Within strained cells' stresses (r2SCAN), In2AlP3 (I-4m2) is found to have a longitudinal modulus, as AMSET was given it of 127 GPa.

ordered CdTe0.5S0.5 (P3m1) was studied in strained cells' stresses (r2SCAN+rVV10), where its longitudinal modulus, as AMSET was given it equals 68 GPa.

Within strained cells' stresses (r2SCAN+rVV10), MgHgZn2Se4 (I-42m) is found to have a longitudinal modulus, as AMSET was given it of 87 GPa.

Cu2InAlSe4 (I-4) was studied in strained cells' stresses (r2SCAN), where its longitudinal modulus, as AMSET was given it equals 102 GPa.

CuGa3P2Se2 (P-4m2) was studied in strained cells' stresses (r2SCAN), where its longitudinal modulus, as AMSET was given it equals 137 GPa.

Within strained cells' stresses (r2SCAN), La3GaO6 (Cmc2_1) is found to have a longitudinal modulus, as AMSET was given it of 187 GPa.

SrAgTeF (P4/nmm) was studied in strained cells' stresses (r2SCAN+rVV10), where its longitudinal modulus, as AMSET was given it equals 88 GPa.

ilmenite NaBiO3 (R-3) was studied in strained cells' stresses (r2SCAN+rVV10), where its longitudinal modulus, as AMSET was given it equals 116 GPa.